| Formula | Symmetry | Case | Method | Remark | Density of states N(E) averaged over approximately E_F ± 0.2 eV [states/eV per atom] |
|---|---|---|---|---|---|
| SiTi(010) surface | Cmmm | thickness t = 8.2 Å | PBEsol | - | 0.850 |
| α-Ti(11-20) surface | - | thickness t = 10.3 Å | WC | doubtful | 1.169 |